HISS predicts that GeO₂/Ge(001) interface with a nearby oxygen vacancy (2.1 Å into the amorphous GeO2 from interface 1, total charge 0, reaction: Ge-Ge + HF → Ge-F + H-Ge) (remark: one path at one site in one model; not checked against measurements) has a reverse reaction barrier of 1.77 eV. HSE06 (relaxed in HSE06) gives vacant O site in amorphous In–Sn oxide (In:Sn = 9:1) (remark: a learned potential made the glass; probably too shallow; leaves out levels buried in the valence band; some of its traps are shallow in r2SCAN, and may ionise in a larger cell) an inter-site standard deviation of the occupied defect-state Kohn-Sham eigenvalue, charge 0 of 0.27 eV.